First-principles data

| formula | system | functional | remark | result |
|---|---|---|---|---|
| Mo_Si defect near the amorphous SiO₂/1L MoS₂ interface | 3.1 Å into the amorphous SiO2 from interface 2, at a site bonded to 4 O | HSE06+D3(BJ) | one site in one model; includes a wider rearrangement of the stack; this method missed its lab check | vertical level above valence band of monolayer MoS2 (charge +1 to 0) 1.49 eV; relaxation energy after the vertical transition (charge +1 to 0) 1.09 eV; vertical level above valence band of monolayer MoS2 (charge 0 to +1) -0.16 eV; relaxation energy after the vertical transition (charge 0 to +1) 0.55 eV; mass-weighted displacement ΔQ between the charge states (+1/0) 3.7 amu^½ Å |
| interstitial O near the interface of amorphous HfO2 on monolayer MoS2 | 0.1 Å into the monolayer MoS2 from interface 1, bonded to 1 S at charge 0, bonded to 1 H + 1 Hf at charge -2 | HSE06+D3(BJ) | one site in one model; a metastable level; this method missed its lab check; includes rebonding | vertical level above valence band of monolayer MoS2 (charge -1 to 0) 1.60 eV; relaxation energy after the vertical transition (charge -1 to 0) 0.43 eV; mass-weighted displacement ΔQ between the charge states (0/-1) 3.6 amu^½ Å |